Computed values

trigonal KNaThF<sub>6</sub> (space group P-3) / r²SCAN / mean Bader charge (K): 0.90 e / mean Bader charge (Na): 0.91 e / mean Bader charge (Th): 3.03 e / mean Bader charge (F): -0.81 e